When Pt replacing Ir (site 2 of 2) in tetragonal Ir<sub>3</sub>Ru [I4/mmm, No. 139] (1/24 substitution) is calculated with r²SCAN+rVV10 (remark: doubtful), the substitution energy is 0.29 eV.
We ran PBEsol+D3(BJ) on Te substituting for As in BiAsSe [Pnma] (1 in 8) and found that its density of electronic states g(E) within roughly 0.4 eV on either side of the Fermi level is 0.203 states/eV per atom.
When Ge replacing P (next to 4 Ga) in orthorhombic AlGa<sub>5</sub>P<sub>4</sub>Sb<sub>2</sub> [Pmm2, No. 25] (1/8 substitution) is calculated with r2SCAN, the calculated largest eigenvalue gap in the neighborhood of the Fermi level is 0.315 eV and the calculated E<sub>LUMO</sub> − E<sub>HOMO</sub> is 0.000 eV.
We ran GW (G0W0@r²SCAN) on Cd replacing Zn (site 1 of 3) in alpha-Zn<sub>3</sub>BPO<sub>7</sub> (1/12 substitution) and found that its calculated largest eigenvalue gap in the neighborhood of the Fermi level is 5.664 eV and its calculated E<sub>LUMO</sub> − E<sub>HOMO</sub> is 5.664 eV.
When monoclinic CoCu<sub>2</sub>SiO<sub>5</sub> [C2/m, No. 12] is calculated with optB88-vdW, the calculated energy gap is 0.00 eV.
When a neutral Ge vacancy in tetragonal Zn<sub>2</sub>GeTe<sub>4</sub> [I-42m, No. 121] (cell size N<sub>atoms</sub> = 35) is calculated with r2SCAN, the mean outward NN displacement Δr around the defect is -0.549 Å and the largest displacement magnitude among host-lattice atoms is 0.848 Å.
We ran HISS+SOC on monoclinic Zn<sub>3</sub>AuNi [P2<sub>1</sub>/m, No. 11] and found that its calculated energy gap is 0.00 eV.
When Zr2Si2TeS [P4mm] is calculated with PBEsol, the elastic constant C<sub>44</sub> is 64.13 GPa, the ν<sub>H</sub> is 0.201, the v<sub>L</sub> (polycrystal) is 5.721 km s⁻¹, the transverse acoustic velocity v<sub>T</sub> in polycrystalline form is 3.499 km s⁻¹ and the Θ<sub>D</sub> (elastic) is 431.4 K.